DFT results

Si(100)-(2×1) with one F on each dimer atom and adsorbed MoO₂Cl₂ (not dissociated, surface concentration 0.85E14 cm-2) was studied in HSE06-D3//r2SCAN+rVV10 (remark: not checked against measurements; a bond of the surface opens), where its energy of adsorption, negative when adsorption is favorable equals -0.93 eV.
Within r2SCAN+rVV10 in VASP, CO2 adsorbed on amorphous Al2O3 with 7.2 F per nm² (coverage 0.90 per nm², intact) (remark: not checked against measurements; one small patch, and a learned potential made the glass; the surface is metastable, as it has a lower form) is found to have an energy of adsorption, negative when adsorption is favorable of -0.58 eV.
Within rev-vdW-DF2//r2SCAN+rVV10, RuCp2 adsorbed on Si0.5Ge0.5(100), with OH on each dimer's Si and H on its Ge, on alternate sides of the row (not dissociated, surface concentration 0.82E14 cm-2) (remark: not checked against measurements; one random arrangement of the alloy) is found to have an energy of adsorption, negative when adsorption is favorable of -0.72 eV.
Within RPA+rSE@PBEsol//r2SCAN+rVV10, HF adsorbed on chlorinated monoclinic HfO2(-111), with 2.3 terminal Cl and 6.9 bridging Cl per nm² (coverage 0.76 per nm², intact) (remark: not checked against measurements; at best metastable, as a reacted form is lower in r2SCAN+rVV10) is found to have an energy of adsorption, negative when adsorption is favorable of -0.36 eV.
Within RPBE-D3//r2SCAN+rVV10, NH₃ adsorbed on AlN(10-10) carrying a single NH₂ on every top-layer Al and a single H on every top-layer N (not dissociated, surface concentration 1.08E14 cm-2) (remark: not checked against measurements) is found to have an energy of adsorption, negative when adsorption is favorable of -0.34 eV.
GaMe3 adsorbed on α-cristobalite SiO2(101) with 4.9 Si-CH3 per nm² (not dissociated, surface concentration 0.61E14 cm-2) was studied in r2SCAN+rVV10 (remark: not checked against measurements), where its energy of adsorption, negative when adsorption is favorable equals -0.40 eV.
Within RPBE-D3//r2SCAN+rVV10, NMe3 adsorbed on diamond(100)-(2×1), with one H on each dimer atom (coverage 0.99 per nm², intact) (remark: not checked against measurements) is found to have an energy of adsorption, negative when adsorption is favorable of -0.34 eV.
Within RPBE-D3//r2SCAN+rVV10, adsorbed HfCl₄ on the hydroxylated (-111) surface of monoclinic ZrO₂, with 4.5 bridging OH groups per nm² (not dissociated, surface concentration 0.75E14 cm-2) (remark: not checked against measurements; a bond of the surface opens) is found to have an energy of adsorption, negative when adsorption is favorable of -2.65 eV.
Within r2SCAN+rVV10, F₂ adsorbed on single-layer MoS₂ without a substrate (not dissociated, surface concentration 0.72E14 cm-2) (remark: not checked against measurements; at best metastable, as a reacted form is lower in r2SCAN+rVV10) is found to have an energy of adsorption, negative when adsorption is favorable of -0.12 eV.
WCl₅ adsorbate on the clean (111) surface of copper (not dissociated, surface concentration 1.14E14 cm-2) was studied in r2SCAN+rVV10 (remark: this method missed its lab check), where its energy of adsorption, negative when adsorption is favorable equals -2.82 eV.
Within RPBE-D3//r2SCAN+rVV10, HfF₄ on a-Si₃N₄ with 4.3 NH₂ and 4.3 NH per nm² (not dissociated, surface concentration 0.86E14 cm-2) (remark: not checked against measurements; one small patch, and a learned potential made the glass; the surface is metastable, as it has a lower form) is found to have an energy of adsorption, negative when adsorption is favorable of -1.74 eV.
Within optB88-vdW//rev-vdW-DF2, RhCl(CO)2 adsorbed on Rh(111) precovered with 9.9 Si per nm² (1.01 nm² cell) (remark: the same calculation in rev-vdW-DF2 missed its lab check on clean surfaces; a pose with a barely broken bond is lower; an adsorbed state may be short-lived; it may split as it lands) is found to have an E_ad (negative = bound) of -2.88 eV and a change in adsorption energy relative to the clean surface (positive = weaker binding) of 0.65 eV.